Simulation summary

At the DFT-r2SCAN level, tetragonal Au₂Sr₅O₈ (I4/mmm) shows a static permittivity of 13.2.
At the DFT-HSE06 level, trigonal Ge₂Br (P-3m1) shows a calculated band gap of 0.92 eV.
At the DFT-r2SCAN level, cubic Ir₄Ca₃Ge₄ (I-43m) shows a density of 8.99 g/cm³, an energy above competing phases of -1 meV/atom, a cohesive energy of 5.32 eV/atom and a states at Fermi level of 0.59 per eV per atom.
At the r²SCAN+rVV10 level, rhombohedral ZnCs₄Ge₃Cl₁₂ (R3m) shows a lowest optical vibration at Γ of 33 cm⁻¹, a highest vibration at Γ, with the longitudinal shift of 304 cm⁻¹ and a mean frequency of the polar vibrations of 80 cm⁻¹.
According to r²SCAN+rVV10, rhombohedral Li₂Si (R-3m) has a highest plasma frequency of any direction of 4.81 eV and a difference between the highest and the lowest plasma frequency of 2.35 eV.
At the DFT-PBEsol level, trigonal Hf₂NCl₂ (P-3m1) (wavelength: 633, thickness: 10) shows a least plasma energy over polarisations of 0.39 eV, a reflectance at 633 nm of 51 %, a plasmonic quality −ε1/ε2 at 633 nm of 0.00, a lightness L* of 72, a redness a* of 2 and a yellowness b* of 11.
In the lab, Hg4SiS6 (Cc) shows a density of 6.67 g/cm³ (monoclinic). At the r²SCAN+rVV10 level, monoclinic Hg₄SiS₆ (Cc) shows a density of 6.65 g/cm³, an energy above competing phases of 8 meV/atom and a cohesive energy of 2.76 eV/atom.
At the DD-r²SCANH with spin-orbit coupling level, baddeleyite-type TaON shows an excess of the least direct gap over the band gap by DD-r2SCANH of 0.22 eV.